DFT results

## orthorhombic Cu₂PbS₂Te (Imm2)
DFT-LDA results
density of states within about 0.2 eV of the Fermi energy: 0.730 states/eV per atom